{"compound": "the reaction SiH2I2* → SiH2I* + I* on Ru/Si-terminated CsCl-type RuSi(110) precovered with 12.3 O per nm²", "system": "0.97 nm² cell", "method": "rev-vdW-DF2", "remark": "the layer has a lower arrangement that the search missed; the surface itself rearranges; counts from the reactant's rearranged layer; the search may have missed a lower arrangement of the layer; may include a further rebuilding of the surface", "I-Si separation at the saddle point for the dissociating bond [angstrom]": 3.39, "absolute value of the transition-state imaginary frequency, frozen slab [cm⁻¹]": 134, "Bader charge on the adsorbate in the transition state (net) [e]": -0.09, "zero-point energy correction to the forward activation energy [eV]": -0.08}